Calculated properties

Formula & System & Theory & off-centre shift of lanthanum relative to the lattice site [Å] \\
\hline
c-In2O3 & La(In) center, C2-symmetric In site, charge +2 & r2SCAN & 0.21 \\